DFT results

HSE06 predicts that monoclinic Mg2PbGe3Sn2Se8 in C2/m (remark: doubtful: it includes the strain energy of another functional's geometry) has an energy of mixing ΔE_mix (reference states: MgPb2SnSe4 and MgGe2SnSe4, both in space group Cmmm) of 1.581 meV atom⁻¹.